Compound	Symmetry	Case	Functional	Remark	Result
Sn₂Ga₂Ni₃	Cm	-	LDA	-	density of states within about 0.2 eV of the Fermi level 0.451 states/eV per atom
YSc2In2N5	R-3m	-	PBEsol	-	lattice constant a 3.280 Å; lattice constant c 39.78 Å; density 6.431 g/cm³; mean distance to the nearest neighbour 2.292 Å; shortest distance from Y to its first shell of neighbours 2.373 Å; longest distance from Y to its first shell of neighbours 2.373 Å
Cu2Bi2AsNCl2	R3m	at 1.5 GPa	rVV10	-	volume 20 Å³/atom
BiGaInF	P6₃mc	-	vdW-DF-cx	doubtful: it relaxed to a cell whose proportions differ from the given one's by over 8%	theoretical band gap 0.0 eV
Na3VO4	I-42m	-	LDA	doubtful	hole mass (harmonic mean over directions) 6.088 m_e
CdZnTe2	P3m1	-	LDA	-	lowest optical phonon at the zone centre (negative if imaginary) 33.84 cm⁻¹
VTi₂HfS₈	P2/m	-	LDA	-	density of states within about 0.4 eV of the Fermi level 0.366 states/eV per atom; spin polarisation near the Fermi level 30.09 %; largest spin moment on one atom 0.589 μB
Sn₂Ge₃Se₃Te₂	R3m	-1.2% uniaxial strain along [010]	PET-OMAD-S (machine-learned potential)	-	volume 25 Å³/atom